At the r2SCAN meta-GGA level, recoil-free γ-ray resonance absorption by tin-119 in SrHgSn (P63mc) shows a δ(Sn) relative to CaSnO3 or SnO2 of 2.03 mm/s, a quadrupole splitting ΔEQ of Sn of 0.24 mm/s, a principal component of the electric field gradient at the tin site of -2.93 ×10²¹ V/m² and an electric field gradient asymmetry η at the tin nucleus of 0.00.